Computed values

TiRhAu (#44); r2SCAN meta-GGA; Ti 3d orbital occupancy per atom: 2.8; titanium 3d band centre (filled states only, Fermi level at zero): -2.33 eV; Rh 4d orbital occupancy per atom: 8.4; rhodium 4d band centre (filled states only, Fermi level at zero): -2.55 eV; Au 5d orbital occupancy per atom: 9.6; gold 5d band centre (filled states only, Fermi level at zero): -4.90 eV
Rb3CrF7 (#127); r2SCAN+U; Rb 4p orbital occupancy per atom: 6.0; band center ε_4p − E_VBM of occupied Rb states: -7.88 eV; Cr 3d orbital occupancy per atom: 3.7; band center ε_3d − E_VBM of occupied Cr states: -3.42 eV; F 2p orbital occupancy per atom: 5.6; band center ε_2p − E_VBM of occupied F states: -2.71 eV